First-principles data

According to r²SCAN+U, CeAsO₃ in P2₁/c has a fractional change in magnetic moment per fractional change in volume of 0.05 and a bulk modulus of elasticity of 92.1 GPa.
At the r2SCAN level, fcc Y in Fm-3m shows a ΔHf of 0.09 eV atom⁻¹.
At the r2SCAN level, LaAgSi in P6₃mc shows an ε″ (interband, 0.5 eV) of 3.2, an ε″ (interband, 0.75 eV) of 6.9, an ε″ (interband, 1 eV) of 29, an ε″ (interband, 1.25 eV) of 36, an ε″ (interband, 1.5 eV) of 25 and an ε″ (interband, 2 eV) of 14.
At the r2SCAN level, Pr₄MgCo in F4̄3m shows a mean Bader atomic volume of praseodymium of 29.7 Å3, a mean Bader atomic volume of magnesium of 28.9 Å3 and a mean Bader atomic volume of cobalt of 26.7 Å3.
At the r2SCAN level, Cu₆PS₅Br in R3c shows a stiffness coefficient c11 of 123 GPa, a stiffness coefficient c12 of 56.4 GPa, a stiffness coefficient c13 of 51.3 GPa, a stiffness coefficient c33 of 115 GPa, a stiffness coefficient c44 of 29.0 GPa and a stiffness coefficient c14 of -4.6 GPa.
According to r2SCAN, Fr2SrP2O7 in C2/c has a ΔHf of -2.68 eV atom⁻¹.
According to r2SCAN, Ba₂MgPt₃Sn₄ in P4̄m2 has a g(EF) of 0.45 per eV per atom.
According to r²SCAN+rVV10, BaSr3Te4 in Pm-3m has a n(Ba 5p) per atom summed over filled states of 6.0, an occupied Ba 5p band centre relative to the VBM of -12.36 eV, a n(Te 5s) per atom summed over filled states of 1.8, an occupied Te 5s band centre relative to the VBM of -9.60 eV, a n(Te 5p) per atom summed over filled states of 5.4 and an occupied Te 5p band centre relative to the VBM of -1.22 eV.
At the r2SCAN level, Ti₃Co₂ in P4/mmm shows a ΔHf of -0.31 eV atom⁻¹.
At the r2SCAN level, NbCo4Ni in F-43m shows an atomic volume of 12.0 Å³/atom.
According to r2SCAN, P₄ON₆ in Pnnm has an average Bader charge of P of 3.72 e, an average Bader charge of O of -1.63 e and an average Bader charge of N of -2.21 e.
According to r2SCAN, Y₂Ni₄GeP₃ in P4mm has an average Bader charge of Y of 1.73 e, an average Bader charge of Ni of -0.12 e, an average Bader charge of Ge of -0.40 e and an average Bader charge of P of -0.85 e.